PBEsol run on MgCdO2 (Pmmn) finished: orientationally averaged effective hole mass (harmonic average) = 1.296 m_e, Voigt–Reuss–Hill shear modulus = 70.42 GPa, modulus of elasticity (Hill average) = 182.5 GPa, Poisson's ratio νH in the Hill approximation = 0.296, polycrystalline longitudinal elastic wave velocity vl = 6.258 km/s
PBEsol run on Zn2HfTiO6 (R3) finished: Debye temperature from elastic constants = 503.9 K
HSE06 run on Ir₂CaC₂ (Fddd) finished: computed bandgap energy = 0.0 eV
HSE06 run on HfCaP (P4/nmm) finished: computed bandgap energy = 0.0 eV
rVV10 run on Pt₂HfS₃Se₃ (Cm) finished: volume = 22 Å^3/atom
SevenNet-0 (machine-learned potential) run on Sc₆As₃TeSe₂ (C2/m) finished: volume = 22 Å^3/atom
BLYP run on MgSeO₄ (magnesium selenate) (Pmn2₁) (remark: doubtful: it includes the strain energy of another functional's geometry) finished: formation energy = -1.3 eV per atom [measured: MgSeO4 (phase not stated): formation enthalpy = -968.51 kJ/mol (298 K)]
SevenNet-l3i5+D3(BJ) (machine-learned potential) run on BaCaGe4O10 (P1) finished: Voigt–Reuss–Hill shear modulus = 47.50 GPa, modulus of elasticity (Hill average) = 124.6 GPa, ω_max(Γ) of the simulation cell = 794.1 cm⁻¹, Poisson's ratio νH in the Hill approximation = 0.312, polycrystalline longitudinal elastic wave velocity vl = 5.724 km/s, transverse acoustic velocity vT in polycrystalline form = 2.994 km/s
HSE03 run on Pt₄Pd₄Zr (Cm) finished: volume = 15 Å^3/atom
LDA+SOC run on Cu2SnS3 (Imm2), at 12 GPa finished: DOS within ~0.2 eV of EF = 0.032 states/eV per atom
vdW-DF-cx run on BaSrPdAg (Amm2), -2% biaxial strain in the (001) plane finished: computed bandgap energy = 0.0 eV
WC run on PtLaMgGe₂ (I4̄m2) finished: volume = 20 Å^3/atom
r2SCAN run on MoYO₃ (Pnma), uniaxial [001] strain of -1.2% (remark: not the ground state) finished: volume = 12 Å^3/atom
r2SCAN run on cubic perovskite strontium ferrate(IV) (Pm3̄m), under biaxial strain of -1.5% in the (110) plane finished: DOS within ~0.2 eV of EF = 0.177 states/eV per atom, spin polarization near the Fermi level = 0.43 %, maximum local spin moment = 3.193 Bohr magnetons, strain energy = 5.435 meV per atom, avg. in-plane stress (+ = tension) = -5.306 GPa [measured: unstrained SrFeO3 (perovskite, Pm-3m): ordered moment = 2.7 μB (for Fe, 77 K, helical spin structure)]
r2SCAN run on Lu2ZrP3 (I4/mmm) finished: theoretical density = 7.406 g/cc, average nearest-neighbor distance = 2.691 angstrom, mean nearest-neighbour (NN) distance of lutetium for a coordination number of 6 = 2.720 angstrom
HSE06 run on SnTiSe₂Te₂ (C2/m) finished: computed bandgap energy = 0.0 eV